Within HSE06 on r2SCAN geometries, an O atom (bonded to 3 In and 1 Zn; 3.11 Å from the defect) at interstitial H (charge -1; as H on metal; nearest metals In at 1.9 Å, In at 2.0 Å, In at 2.6 Å, In at 3.2 Å and In at 3.5 Å) in amorphous In-Zn-O with In:Zn = 1:1 (remark: such values missed their lab check; a learned potential made the glass; usually not the lowest form at this charge) is found to have a ¹⁷O NMR quadrupolar coupling parameter C_Q of -3.05 MHz.